First-principles data

Crystal & System & Functional & Remark & Ru 3d5/2 binding energy (referenced to the Fermi level, calibrated to one measured line) [eV] & Ru 3d5/2 binding energy shift relative to the substrate peak [eV] \\
\hline
Ru(0001) slab with H adatoms in threefold fcc sites at full monolayer coverage & surface Ru atom (bonded to 3 H and 9 Ru, and to Zr of the adsorbate; level with the adsorbate-free surface's top heavy atom) beside intact adsorbed Zr(NMe2)4, coverage 0.99 × 10¹⁴ cm⁻² & PBEsol ΔSCF on r²SCAN+rVV10 geometries & its lab check passed, but had no case like this; partly dissociated, with a bond stretched by over 18%; a bond of the surface opens & 279.83 & -0.17 \\